Relaxed structures from a DFT study of RhO(CH2CHCH2) adsorbed on Rh(100)

They can include metastable forms and reference structures, such as a clean host or a free molecule. Learned potentials proposed many of the starting structures, and made any amorphous part.

A slab (C3H5ORh81), relaxed in rev-vdW-DF2 with the first 48 atoms held:
90
Lattice="10.7803 0 0 0 10.7803 0 0 0 25" pbc="T T F"
Rh 0 0 6
Rh 2.695 0 6
Rh 5.39 0 6
Rh 8.085 0 6
Rh 0 2.695 6
Rh 2.695 2.695 6
Rh 5.39 2.695 6
Rh 8.085 2.695 6
Rh 0 5.39 6
Rh 2.695 5.39 6
Rh 5.39 5.39 6
Rh 8.085 5.39 6
Rh 0 8.085 6
Rh 2.695 8.085 6
Rh 5.39 8.085 6
Rh 8.085 8.085 6
Rh 1.347 1.347 7.906
Rh 4.043 1.347 7.906
Rh 6.738 1.347 7.906
Rh 9.433 1.347 7.906
Rh 1.347 4.043 7.906
Rh 4.043 4.043 7.906
Rh 6.738 4.043 7.906
Rh 9.433 4.043 7.906
Rh 1.347 6.738 7.906
Rh 4.043 6.738 7.906
Rh 6.738 6.738 7.906
Rh 9.433 6.738 7.906
Rh 1.347 9.433 7.906
Rh 4.043 9.433 7.906
Rh 6.738 9.433 7.906
Rh 9.433 9.433 7.906
Rh 0 0 9.811
Rh 2.695 0 9.811
Rh 5.39 0 9.811
Rh 8.085 0 9.811
Rh 0 2.695 9.811
Rh 2.695 2.695 9.811
Rh 5.39 2.695 9.811
Rh 8.085 2.695 9.811
Rh 0 5.39 9.811
Rh 2.695 5.39 9.811
Rh 5.39 5.39 9.811
Rh 8.085 5.39 9.811
Rh 0 8.085 9.811
Rh 2.695 8.085 9.811
Rh 5.39 8.085 9.811
Rh 8.085 8.085 9.811
Rh 1.354 1.335 11.739
Rh 6.731 1.338 11.739
Rh 9.432 1.348 11.723
Rh 4.043 1.355 11.733
Rh 1.338 4.043 11.72
Rh 4.043 4.045 11.719
Rh 6.746 4.044 11.723
Rh 9.433 4.044 11.721
Rh 4.047 6.742 11.72
Rh 9.43 6.737 11.721
Rh 1.353 6.754 11.741
Rh 6.734 6.752 11.739
Rh 4.032 9.425 11.749
Rh 6.729 9.444 11.741
Rh 9.434 9.435 11.725
Rh 1.358 9.443 11.76
Rh 2.676 2.729 13.533
Rh 5.41 2.737 13.534
Rh 10.767 5.384 13.548
Rh 10.752 8.08 13.55
Rh 8.101 0.005 13.551
Rh 10.765 0.012 13.554
Rh 8.096 2.703 13.552
Rh 10.774 2.704 13.552
Rh 2.718 5.378 13.583
Rh 5.385 5.391 13.594
Rh 8.09 5.388 13.552
Rh 5.426 8.062 13.581
Rh 8.097 8.08 13.553
Rh 5.471 0.043 13.675
Rh 2.626 0.058 13.673
Rh 2.642 7.991 13.671
O 4.085 0.44 15.031
Rh 4.005 9.328 15.382
C 4.739 5.469 15.618
C 3.331 5.858 15.596
C 2.945 7.285 15.654
H 4.93 4.464 16.016
H 5.438 6.222 16.016
H 2.618 5.159 16.063
H 1.987 7.459 16.163
H 3.79 7.797 16.303

A slab (C3H5ORh81), relaxed in rev-vdW-DF2 with the first 48 atoms held:
90
Lattice="10.7803 0 0 0 10.7803 0 0 0 25" pbc="T T F"
Rh 0 0 6
Rh 2.695 0 6
Rh 5.39 0 6
Rh 8.085 0 6
Rh 0 2.695 6
Rh 2.695 2.695 6
Rh 5.39 2.695 6
Rh 8.085 2.695 6
Rh 0 5.39 6
Rh 2.695 5.39 6
Rh 5.39 5.39 6
Rh 8.085 5.39 6
Rh 0 8.085 6
Rh 2.695 8.085 6
Rh 5.39 8.085 6
Rh 8.085 8.085 6
Rh 1.347 1.347 7.906
Rh 4.043 1.347 7.906
Rh 6.738 1.347 7.906
Rh 9.433 1.347 7.906
Rh 1.347 4.043 7.906
Rh 4.043 4.043 7.906
Rh 6.738 4.043 7.906
Rh 9.433 4.043 7.906
Rh 1.347 6.738 7.906
Rh 4.043 6.738 7.906
Rh 6.738 6.738 7.906
Rh 9.433 6.738 7.906
Rh 1.347 9.433 7.906
Rh 4.043 9.433 7.906
Rh 6.738 9.433 7.906
Rh 9.433 9.433 7.906
Rh 0 0 9.811
Rh 2.695 0 9.811
Rh 5.39 0 9.811
Rh 8.085 0 9.811
Rh 0 2.695 9.811
Rh 2.695 2.695 9.811
Rh 5.39 2.695 9.811
Rh 8.085 2.695 9.811
Rh 0 5.39 9.811
Rh 2.695 5.39 9.811
Rh 5.39 5.39 9.811
Rh 8.085 5.39 9.811
Rh 0 8.085 9.811
Rh 2.695 8.085 9.811
Rh 5.39 8.085 9.811
Rh 8.085 8.085 9.811
Rh 4.047 1.343 11.731
Rh 6.724 1.332 11.74
Rh 9.414 1.341 11.723
Rh 1.346 1.351 11.71
Rh 1.353 4.042 11.71
Rh 4.044 4.045 11.725
Rh 6.735 4.042 11.723
Rh 9.433 4.039 11.712
Rh 1.344 6.734 11.721
Rh 4.056 6.75 11.742
Rh 9.42 6.736 11.741
Rh 1.334 9.422 11.725
Rh 4.036 9.434 11.742
Rh 9.425 9.425 11.738
Rh 6.732 6.756 11.756
Rh 6.749 9.427 11.758
Rh 0 0.028 13.533
Rh 2.642 0.018 13.541
Rh -0.001 2.696 13.542
Rh 2.685 2.701 13.549
Rh 5.383 2.711 13.546
Rh 8.095 2.703 13.546
Rh 0.018 5.353 13.533
Rh 8.087 5.355 13.539
Rh 2.666 8.07 13.541
Rh 8.122 0.042 13.589
Rh 2.692 5.383 13.55
Rh 5.381 5.381 13.551
Rh 0.052 8.094 13.601
Rh 5.338 0.087 13.673
Rh 5.359 8.029 13.684
Rh 8.177 8.012 13.703
O 5.018 9.463 15.041
Rh 6.924 9.462 15.432
C 9.293 7.708 15.484
H 10.413 7.984 15.476
H 9.229 6.642 15.74
H 9.487 10.491 15.937
C 8.578 8.574 16.442
C 8.704 9.981 16.513
H 8.085 8.051 17.274
H 8.383 10.509 17.416

A slab (C3H5ORh81), relaxed in rev-vdW-DF2 with the first 48 atoms held:
90
Lattice="10.7803 0 0 0 10.7803 0 0 0 25" pbc="T T F"
Rh 0 0 6
Rh 2.695 0 6
Rh 5.39 0 6
Rh 8.085 0 6
Rh 0 2.695 6
Rh 2.695 2.695 6
Rh 5.39 2.695 6
Rh 8.085 2.695 6
Rh 0 5.39 6
Rh 2.695 5.39 6
Rh 5.39 5.39 6
Rh 8.085 5.39 6
Rh 0 8.085 6
Rh 2.695 8.085 6
Rh 5.39 8.085 6
Rh 8.085 8.085 6
Rh 1.347 1.347 7.906
Rh 4.043 1.347 7.906
Rh 6.738 1.347 7.906
Rh 9.433 1.347 7.906
Rh 1.347 4.043 7.906
Rh 4.043 4.043 7.906
Rh 6.738 4.043 7.906
Rh 9.433 4.043 7.906
Rh 1.347 6.738 7.906
Rh 4.043 6.738 7.906
Rh 6.738 6.738 7.906
Rh 9.433 6.738 7.906
Rh 1.347 9.433 7.906
Rh 4.043 9.433 7.906
Rh 6.738 9.433 7.906
Rh 9.433 9.433 7.906
Rh 0 0 9.811
Rh 2.695 0 9.811
Rh 5.39 0 9.811
Rh 8.085 0 9.811
Rh 0 2.695 9.811
Rh 2.695 2.695 9.811
Rh 5.39 2.695 9.811
Rh 8.085 2.695 9.811
Rh 0 5.39 9.811
Rh 2.695 5.39 9.811
Rh 5.39 5.39 9.811
Rh 8.085 5.39 9.811
Rh 0 8.085 9.811
Rh 2.695 8.085 9.811
Rh 5.39 8.085 9.811
Rh 8.085 8.085 9.811
Rh 4.047 1.341 11.735
Rh 9.429 1.346 11.717
Rh 1.357 1.36 11.746
Rh 6.727 1.362 11.734
Rh 4.03 4.028 11.747
Rh 9.432 4.045 11.723
Rh 6.73 4.052 11.737
Rh 1.354 6.73 11.736
Rh 4.044 6.743 11.728
Rh 6.735 6.727 11.734
Rh 9.432 6.74 11.722
Rh 1.35 9.444 11.726
Rh 4.045 9.435 11.721
Rh 6.735 9.441 11.719
Rh 9.433 9.435 11.72
Rh 1.353 4.054 11.753
Rh 8.09 0 13.546
Rh 10.745 2.695 13.546
Rh 8.102 5.396 13.549
Rh 2.676 8.108 13.525
Rh 5.413 8.117 13.527
Rh 10.759 10.778 13.544
Rh 5.424 2.668 13.583
Rh 8.093 2.69 13.553
Rh 10.765 5.404 13.551
Rh 8.093 8.096 13.551
Rh 10.771 8.094 13.551
Rh 5.438 10.775 13.593
Rh 2.628 2.618 13.66
Rh 2.628 5.448 13.67
Rh 5.471 5.426 13.67
Rh 2.667 10.75 13.661
O 4.093 5.851 15.022
Rh 4.023 3.953 15.373
C 3.917 10.604 15.488
H 4.899 0.355 15.596
C 2.748 0.625 15.702
C 2.754 2.098 15.703
H 3.926 9.59 15.891
H 1.884 0.151 16.182
H 1.886 2.523 16.227
H 3.747 2.393 16.274

A slab (C3H5ORh81), relaxed in rev-vdW-DF2 with the first 48 atoms held:
90
Lattice="10.7803 0 0 0 10.7803 0 0 0 25" pbc="T T F"
Rh 0 0 6
Rh 2.695 0 6
Rh 5.39 0 6
Rh 8.085 0 6
Rh 0 2.695 6
Rh 2.695 2.695 6
Rh 5.39 2.695 6
Rh 8.085 2.695 6
Rh 0 5.39 6
Rh 2.695 5.39 6
Rh 5.39 5.39 6
Rh 8.085 5.39 6
Rh 0 8.085 6
Rh 2.695 8.085 6
Rh 5.39 8.085 6
Rh 8.085 8.085 6
Rh 1.347 1.347 7.906
Rh 4.043 1.347 7.906
Rh 6.738 1.347 7.906
Rh 9.433 1.347 7.906
Rh 1.347 4.043 7.906
Rh 4.043 4.043 7.906
Rh 6.738 4.043 7.906
Rh 9.433 4.043 7.906
Rh 1.347 6.738 7.906
Rh 4.043 6.738 7.906
Rh 6.738 6.738 7.906
Rh 9.433 6.738 7.906
Rh 1.347 9.433 7.906
Rh 4.043 9.433 7.906
Rh 6.738 9.433 7.906
Rh 9.433 9.433 7.906
Rh 0 0 9.811
Rh 2.695 0 9.811
Rh 5.39 0 9.811
Rh 8.085 0 9.811
Rh 0 2.695 9.811
Rh 2.695 2.695 9.811
Rh 5.39 2.695 9.811
Rh 8.085 2.695 9.811
Rh 0 5.39 9.811
Rh 2.695 5.39 9.811
Rh 5.39 5.39 9.811
Rh 8.085 5.39 9.811
Rh 0 8.085 9.811
Rh 2.695 8.085 9.811
Rh 5.39 8.085 9.811
Rh 8.085 8.085 9.811
Rh 1.363 1.334 11.74
Rh 9.434 1.345 11.724
Rh 1.354 4.024 11.723
Rh 4.051 4.035 11.737
Rh 6.74 4.03 11.74
Rh 9.437 4.043 11.712
Rh 1.345 6.736 11.71
Rh 4.053 6.724 11.725
Rh 6.742 6.734 11.721
Rh 9.434 6.744 11.71
Rh 1.352 9.438 11.732
Rh 4.041 9.426 11.742
Rh 6.726 9.447 11.742
Rh 9.431 9.435 11.725
Rh 6.72 1.342 11.755
Rh 4.048 1.359 11.758
Rh 8.121 2.696 13.539
Rh 10.774 2.704 13.546
Rh 0 5.39 13.542
Rh 2.667 5.39 13.534
Rh 8.124 5.409 13.532
Rh 2.678 8.032 13.542
Rh 5.406 8.056 13.541
Rh 10.774 8.076 13.549
Rh 10.765 10.774 13.546
Rh 2.655 2.733 13.591
Rh 5.381 5.442 13.6
Rh 8.093 8.082 13.55
Rh 8.094 10.771 13.551
Rh 5.464 2.786 13.7
Rh 2.609 10.73 13.673
Rh 5.446 10.749 13.684
O 4.012 10.409 15.041
Rh 4.019 1.535 15.433
C 5.784 3.901 15.478
H 5.505 5.02 15.474
H 6.853 3.84 15.728
H 3.007 4.098 15.957
C 4.926 3.183 16.44
C 3.52 3.313 16.527
H 5.456 2.683 17.264
H 3.002 2.991 17.434

A slab (C3H5ORh81), relaxed in rev-vdW-DF2 with the first 48 atoms held:
90
Lattice="10.7803 0 0 0 10.7803 0 0 0 25" pbc="T T F"
Rh 0 0 6
Rh 2.695 0 6
Rh 5.39 0 6
Rh 8.085 0 6
Rh 0 2.695 6
Rh 2.695 2.695 6
Rh 5.39 2.695 6
Rh 8.085 2.695 6
Rh 0 5.39 6
Rh 2.695 5.39 6
Rh 5.39 5.39 6
Rh 8.085 5.39 6
Rh 0 8.085 6
Rh 2.695 8.085 6
Rh 5.39 8.085 6
Rh 8.085 8.085 6
Rh 1.347 1.347 7.906
Rh 4.043 1.347 7.906
Rh 6.738 1.347 7.906
Rh 9.433 1.347 7.906
Rh 1.347 4.043 7.906
Rh 4.043 4.043 7.906
Rh 6.738 4.043 7.906
Rh 9.433 4.043 7.906
Rh 1.347 6.738 7.906
Rh 4.043 6.738 7.906
Rh 6.738 6.738 7.906
Rh 9.433 6.738 7.906
Rh 1.347 9.433 7.906
Rh 4.043 9.433 7.906
Rh 6.738 9.433 7.906
Rh 9.433 9.433 7.906
Rh 0 0 9.811
Rh 2.695 0 9.811
Rh 5.39 0 9.811
Rh 8.085 0 9.811
Rh 0 2.695 9.811
Rh 2.695 2.695 9.811
Rh 5.39 2.695 9.811
Rh 8.085 2.695 9.811
Rh 0 5.39 9.811
Rh 2.695 5.39 9.811
Rh 5.39 5.39 9.811
Rh 8.085 5.39 9.811
Rh 0 8.085 9.811
Rh 2.695 8.085 9.811
Rh 5.39 8.085 9.811
Rh 8.085 8.085 9.811
Rh 1.356 1.345 11.737
Rh 4.048 1.347 11.72
Rh 6.742 1.351 11.727
Rh 9.439 1.352 11.723
Rh 1.346 4.037 11.728
Rh 4.05 4.047 11.731
Rh 6.74 4.043 11.733
Rh 9.432 4.043 11.722
Rh 1.352 6.737 11.741
Rh 6.728 6.747 11.734
Rh 9.43 6.735 11.719
Rh 6.736 9.447 11.731
Rh 9.436 9.433 11.719
Rh 4.039 6.749 11.765
Rh 1.356 9.426 11.756
Rh 4.042 9.424 11.758
Rh 8.111 0.005 13.541
Rh 10.77 0.01 13.547
Rh 2.687 5.341 13.546
Rh 8.088 8.083 13.547
Rh 10.735 8.081 13.549
Rh 2.659 0.028 13.573
Rh -0.001 2.699 13.557
Rh 2.715 2.681 13.611
Rh 5.377 2.68 13.595
Rh 8.103 2.702 13.551
Rh 5.404 5.397 13.556
Rh 8.084 5.391 13.554
Rh 10.766 5.378 13.553
Rh 5.44 8.09 13.6
Rh 5.456 0.035 13.664
Rh 2.633 7.982 13.671
Rh 3.966 9.518 15.351
C 4.846 2.093 15.611
C 3.423 2.425 15.618
O 2.822 8.065 15.558
C 5.308 0.688 15.671
H 2.755 1.615 15.956
H 6.328 0.575 16.066
H 5.521 2.83 16.076
H 3.181 3.395 16.072
H 4.625 0.103 16.414
